DFT results

r²SCAN run on Ni2AuIn (space group P4/mmm) finished: average DOS within approximately ±0.2 eV of the Fermi level = 0.300 states/eV per atom, average band velocity magnitude at EF = 4.107 10⁵ m/s, shear modulus (VRH average) = 64.26 GPa, modulus of elasticity (Hill average) = 170.6 GPa, C11 = 241.0 GPa, C12 = 115.8 GPa
GGA-PBEsol run on OsRuRh8 (space group P2/m), -1% biaxial strain in the (100) plane (remark: doubtful: the average over energy may be far from the value at the Fermi level itself, and can even change the other way) finished: average DOS within approximately ±0.2 eV of the Fermi level = 1.125 states/eV per atom
OFR2 run on Co5Ir (space group P4/mmm) finished: average DOS within approximately ±0.2 eV of the Fermi level = 1.237 states/eV per atom, spin polarization ratio near the Fermi energy = -43.14 %, largest atomic spin magnetic moment = 1.747 μB
rVV10 run on 2H-NbS2 (space group P63/mmc) finished: average DOS within approximately ±0.2 eV of the Fermi level = 0.961 states/eV per atom, shear modulus (VRH average) = 20.47 GPa, modulus of elasticity (Hill average) = 54.23 GPa, energy per atom referenced to the R3m structure = 2.83 meV/atom, ν_VRH = 0.325
AM05 run on CsGaCl3 (space group Pm-3m) finished: average DOS within approximately ±0.2 eV of the Fermi level = 0.179 states/eV per atom
HSE06 run on HoFe3Zn2 (space group P6/mmm) finished: average DOS within approximately ±0.2 eV of the Fermi level = 0.437 states/eV per atom, spin polarization ratio near the Fermi energy = -32.08 %, largest atomic spin magnetic moment = 3.722 μB
GGA-PBEsol run on AuCu4In (space group Cmmm), on the lattice of AuAg4In finished: average DOS within approximately ±0.2 eV of the Fermi level = 0.325 states/eV per atom
vdW-DF2 run on Sc3Sn (space group Pm-3m) finished: average DOS within approximately ±0.2 eV of the Fermi level = 2.121 states/eV per atom, average band velocity magnitude at EF = 1.702 10⁵ m/s, shear modulus (VRH average) = 25.20 GPa, modulus of elasticity (Hill average) = 66.40 GPa, C11 = 86.40 GPa, C12 = 47.69 GPa
HSE06 run on Sc2OsAu (space group P4/mmm) finished: average DOS within approximately ±0.2 eV of the Fermi level = 0.345 states/eV per atom, average band velocity magnitude at EF = 7.348 10⁵ m/s, shear modulus (VRH average) = 57.42 GPa, modulus of elasticity (Hill average) = 150.6 GPa, C11 = 239.9 GPa, C12 = 86.71 GPa
SCAN run on GeSi8C (space group R3m), on the lattice of SnSi8C (remark: doubtful) finished: average DOS within approximately ±0.2 eV of the Fermi level = 0.042 states/eV per atom
r²SCAN run on GdPd3B (space group Pm-3m) (remark: doubtful) finished: average DOS within approximately ±0.2 eV of the Fermi level = 1.319 states/eV per atom, spin polarization ratio near the Fermi energy = 50.56 %
HSE06 run on Ca6Zn2N (space group Fm-3m), on the lattice of Ca6Mg2N (remark: doubtful) finished: average DOS within approximately ±0.2 eV of the Fermi level = 0.590 states/eV per atom
r²SCAN+rVV10 run on RuPd2NiSi4 (space group Pm), +0.5% uniaxial strain along [010] finished: average DOS within approximately ±0.2 eV of the Fermi level = 0.221 states/eV per atom
GGA-PBEsol run on Au8In (space group I4/mmm), -2.25% uniaxial strain along [110] finished: average DOS within approximately ±0.2 eV of the Fermi level = 0.319 states/eV per atom, energy difference ΔE with respect to the unstrained lattice = 1.004 meV/atom, axial stress under uniaxial loading (tensile positive) = -0.574 GPa
GGA-PBEsol run on Ag2CuIn3 (space group P3m1) finished: average DOS within approximately ±0.2 eV of the Fermi level = 0.324 states/eV per atom
r²SCAN run on Ge4SiC5 (space group Cm), +1.5% uniaxial strain along [010], other dimensions held (remark: doubtful) finished: average DOS within approximately ±0.2 eV of the Fermi level = 0.078 states/eV per atom
r²SCAN run on Zr4W (space group I4/m), on the lattice of Ta4W finished: average DOS within approximately ±0.2 eV of the Fermi level = 1.031 states/eV per atom
WC run on VAg3 (space group Pm-3m) finished: average DOS within approximately ±0.2 eV of the Fermi level = 0.713 states/eV per atom, average band velocity magnitude at EF = 3.569 10⁵ m/s, spin polarization ratio near the Fermi energy = 33.80 %, largest atomic spin magnetic moment = 2.610 μB, shear modulus (VRH average) = 31.50 GPa, modulus of elasticity (Hill average) = 86.34 GPa
LDA (VWN) run on Ir3TiAl4 (space group P2/m), on the lattice of Ir3CuAl4 finished: average DOS within approximately ±0.2 eV of the Fermi level = 0.417 states/eV per atom
vdW-DF2 run on OsF6 (space group R-3) finished: average DOS within approximately ±0.2 eV of the Fermi level = 0.875 states/eV per atom, spin polarization ratio near the Fermi energy = 100 %, largest atomic spin magnetic moment = 1.302 μB
GGA-PBEsol run on Hf3NiRh2 (space group P4/mmm) finished: average DOS within approximately ±0.2 eV of the Fermi level = 0.901 states/eV per atom
GGA-PBEsol run on D022 NbAl3, +2% biaxial strain in the (110) plane finished: average DOS within approximately ±0.2 eV of the Fermi level = 0.170 states/eV per atom, average band velocity magnitude at EF = 2.861 10⁵ m/s, energy difference ΔE with respect to the unstrained lattice = 12.68 meV/atom, half-trace of the in-plane stress tensor (compression negative) = 6.217 GPa
GGA-PBEsol run on Sc5Co4Ga (space group P4/mmm), +2.4% uniaxial strain along [100] finished: average DOS within approximately ±0.2 eV of the Fermi level = 0.529 states/eV per atom, spin polarization ratio near the Fermi energy = 8.97 %, largest atomic spin magnetic moment = 0.357 μB, energy difference ΔE with respect to the unstrained lattice = 3.324 meV/atom, axial stress under uniaxial loading (tensile positive) = 3.033 GPa
HSE06+D3(BJ) run on 1T-TiSe2 (space group P-3m1), +0.75% uniaxial strain along [1-100] finished: average DOS within approximately ±0.2 eV of the Fermi level = 0.075 states/eV per atom